Formula, System, Functional, Surface energy [J/m²], experiment
fcc Cu(111) surface, thickness t = 8.2 Å, MACE-MPA-0 (machine-learned potential), 1.22, "Cu (Fm-3m): mean surface energy 1.7 J/m² (approximate, solid-vapour)"